Calculated properties

Compound	Symmetry	Case	Functional	Theoretical bandgap [eV]
RuCo₂NiSi₈	No. 10	+0.5% biaxial strain in the (001) plane	SCAN	0.0